Computed values

Q: What does harmonic transition-state theory on RPBE//rev-vdW-DF2 give for the reaction Rh(acac)(CO)2* → Rh(CH3C(O)CHC(CH2)O)(CO)2* + H* on Rh(111) precovered with 10.2 O per nm² (1.57 nm² cell, acac: acetylacetonate) (remark: may be too fast, as any rise to the separated fragments isn't counted)?
A: The log10 of the reactive sticking probability at 300 °C, assuming no blocking by the layer is -24.9.

Task: estimate the harmonic transition-state theory on RPBE//rev-vdW-DF2 result for the reaction HCl* → Cl* + H* on Mo(110) precovered with 8.0 N per nm² (1.12 nm² cell) (remark: any barrier to entering the layer is left out).
Answer: log10 of the reactive sticking probability at 300 °C, assuming no blocking by the layer -10.1

Task: estimate the harmonic transition-state theory on r2SCAN+rVV10//rev-vdW-DF2 result for the reaction Ru(PhEt)(chd)* → Ru(chd)* + PhEt* on Ru(0001) precovered with 1.3 PhEt per nm² (1.59 nm² cell, PhEt: ethylbenzene, chd: 1,3-cyclohexadiene) (remark: the same calculation in rev-vdW-DF2 missed its lab check on clean surfaces' barriers; any barrier to entering the layer is left out; the saddle is mainly another motion than the bond's breaking; may be too fast, as any rise to the separated fragments isn't counted).
Answer: log10 of the reactive sticking probability at 300 °C, assuming no blocking by the layer -0.3

Q: What does harmonic transition-state theory on RPBE//rev-vdW-DF2 give for the reaction SiBr3N(CH3)2* → N(CH3)2* + SiBr3* on Si-terminated hexagonal MoSi2(10-11) (remark: a lower path, on which other bonds change too, may exist)?
A: The log10 of the probability of reaction per surface impingement from the gas at 300 °C is -23.1.